Computed values

[r2SCAN+rVV10] unsupported 6-cation-layer ZrO₂ (101) slab cleaved from the tetragonal P42/nmc phase, indexed on a 3.6 × 3.6 × 5.2 Å cell, with 2 H2O taken up on each face, doped with 1 Si for Zr per 45 Å² cell, dopants in the middle layers (remark: not checked against measurements; sensitive to the arrangement of H): magnitude of the doping-induced change in the vacuum-level step = 0.00 eV